DFT results

Formula, Space group, System, Method, Remark, Result
AuAg9InSb, "Pm, no. 6", -, DFT-PBE, -, calculated energy gap 0.00 eV
ordered Ge0.5Si2.5N4, "R-3m, no. 166", -, DFT-PBE, -, volume per atom 8.7 Å^3/atom
SnCrTe3, -, "atomically thin sheet, on the lattice of GeCrTe3", PW91, -, net magnetic moment μ 0.59 μB per atom
Sr2GaTaO6, "I4/m, no. 87", -, LAK, doubtful: it includes the strain energy of another functional's geometry, E_f -3.12 eV per atom
V3MoO6, "R3, no. 146", "+2.4% biaxial strain in the (0001) plane, other dimensions held", DFT-PBEsol, doubtful, average DOS within approximately ±0.2 eV of the Fermi level 0.415 states/eV per atom; spin polarization near E_F 52.15 %; maximum site-projected spin moment 1.275 μB; E(ε) − E(0) 15.53 meV atom⁻¹; ⟨σ_∥⟩ (tension positive) 10.45 GPa
SnPb2CGe2, "I-4m2, no. 119", -, PET-OMat-S (machine-learned potential), -, G_Hill 23.44 GPa; Hill Young's modulus E_H 60.73 GPa; elastic constant C11 80.67 GPa; elastic constant C12 30.16 GPa; elastic constant C13 39.17 GPa; elastic constant C33 66.78 GPa
wurtzite GaN, -, at 6 GPa, DFT-PBE, -, ΔV/V_0 -3.220 %
CoAg, Pm-3m, -, DFT-PBEsol, -, volume per atom 13.6 Å^3/atom
CoRhNiAl3, "P4mm, no. 99", -, DFT-PBEsol, -, E_f -0.78 eV per atom
Ga4Te2SeS, "P3m1, no. 156", -, SevenNet-l3i5+D3(BJ) (machine-learned potential), without LO-TO splitting, ω_max(Γ) 271 cm-1
AsB3O6, "C2, no. 5", -, DFT-PBEsol, -, effective mass of electrons 1.38 m₀
ScCu2InO4, "P-3m1, no. 164", -, DFT-PBEsol, -, effective mass of electrons 0.48 m₀
As2FeGaO6, "R3, no. 146", -, MACE-MPA-0 (machine-learned potential), without LO-TO splitting, ω_max(Γ) 713 cm-1
NiNbMo2, "Fm-3m, no. 225", on the lattice of TiNbMo2, DFT-r2SCAN, -, density of states at the Fermi level 1.613 states/eV per atom; G_Hill 34.00 GPa; Hill Young's modulus E_H 95.10 GPa; elastic constant C11 174.5 GPa; elastic constant C12 146.7 GPa; elastic constant C44 60.84 GPa
FeP, "P6_3/mmc, no. 194", -, DFT-r2SCAN, -, average DOS within approximately ±0.2 eV of the Fermi level 0.808 states/eV per atom; mean Fermi velocity ⟨v_F⟩ 3.437 10⁵ m/s
TiSiO4, "Cmmm, no. 65", "+4.5% uniaxial strain along [001], other dimensions held", DFT-PBEsol, -, "E(ε) − E(0) 29.27 meV atom⁻¹; σ (uniaxial, tension positive) 22.25 GPa"
ordered AlP0.5As0.5, "P-4m2, no. 115", -, DFT (LDA), -, volume per atom 21.2 Å^3/atom
Li3Ni3SiO8, "P2/m, no. 10", -, PBE+U, -, E_f -1.85 eV per atom
Li4AsH, "I4_1/a, no. 88", -, PBE+D3, -, E_f -0.59 eV per atom
Te2Ta2O9, "Fdd2, no. 43", -, DFT-PBE, doubtful: it includes the strain energy of another functional's geometry, E_f -1.90 eV per atom
CdSnS2, P4mm, at 2 GPa, revTPSS, doubtful, average DOS within approximately ±0.2 eV of the Fermi level 0.205 states/eV per atom
B4N3P, "P-6m2, no. 187", -, PBE+D3(BJ), -, B_0 105 GPa
ZrSe2, "P2_1/c, no. 14", -, GFN1-xTB (tight binding), -, volume per atom 23.3 Å^3/atom
NiSi2, Fm-3m, -1% biaxial strain in the (001) plane, DFT-PBEsol, -, calculated energy gap 0.00 eV